Calculations on SnZrCl6 (space group R-3) with AM05 yield an electron effective mass of 0.62 m_e.